(0 1 0)-oriented Be1 Cd2 Se1 Te2 surface (Imm2), 4.3 Å slab by PBEsol => surface energy 0.28 J/m2
WIr2In (P4/mmm), (110) surface, 12.1 Å film by r2SCAN => surface energy 2.23 J/m2
(1 0 0)-oriented Mo1 N7 Ti4 Zr2 surface (C2/m), 9.6 Å slab by LDA (remark: doubtful: it includes the strain energy of another functional's geometry) => surface energy 2.38 J/m2
Ti2Pd3 (Cmcm), (100) surface, 21.1 Å film by vdW-DF2 (remark: doubtful: it includes the strain energy of another functional's geometry) => surface energy 1.12 J/m2
InTaO4 (Cmmm), (100) surface, 16.9 Å film by HSE06 => surface energy 2.25 J/m2
Ir8Pd (I4/mmm), (001) surface, 3.8 Å film by PET-MAD-S 1.6 (machine-learned potential) => surface energy 2.81 J/m2
(1 1 0)-oriented molybdenum phosphide surface (I41md), 6.8 Å slab by HSE06 (remark: doubtful: it includes the strain energy of another functional's geometry) => surface energy 2.22 J/m2
Nb2V3Mo2 (R-3m), (10-11) surface, 3.7 Å film by r2SCAN => surface energy 2.71 J/m2